Calculated properties

1. indium antimonide (InSb) (space group Pmmn), (010) surface plane, film 12.2 angstroms in thickness: GGA-PBE specific surface energy 0.2 J/m2
2. Ag₃H₄LiPd₂ (space group Amm2), (010) surface plane, film 4.6 angstroms in thickness: GGA-PBEsol specific surface energy 0.8 J/m2
3. C₃NbTa₂ (space group P6̄2m), (101̄1) surface plane, film 10.0 angstroms in thickness: PET-OMat-S (machine-learned potential) specific surface energy 2.2 J/m2
4. ordered Mg₀.₅Cd₀.₅Se (space group P3m1), (112̄0) surface plane, film 8.6 angstroms in thickness: PBE+D3(BJ) (remark: doubtful: it includes the strain energy of another functional's geometry) specific surface energy 0.5 J/m2
5. GaHfLi (space group P6̄m2), (112̄0) surface plane, film 8.8 angstroms in thickness: GGA-PBEsol (remark: doubtful: it includes the strain energy of another functional's geometry) specific surface energy 1.6 J/m2
6. zircon-type bismuth vanadate, (110) surface plane, film 7.7 angstroms in thickness: PET-OMat-S (machine-learned potential) specific surface energy 0.5 J/m2
7. alpha-tungsten monoboride (space group I4₁/amd), (110) surface plane, film 5.5 angstroms in thickness: rev-vdW-DF2 (remark: doubtful: it includes the strain energy of another functional's geometry) specific surface energy 3.0 J/m2
8. Cu₃Pt (space group Pm3̄m), (111) surface plane, film 6.5 angstroms in thickness: r²SCAN specific surface energy 1.6 J/m2